We ran DFT-PBEsol on NaLiBa2Nb4O12 (space group I4/mmm, #139) (remark: doubtful: the cell and its end members may not have kept one structure) and found that its energy of mixing from NaBaNb2O6 and LiBaNb2O6 in the P4/mmm structure is -0.043 meV/atom.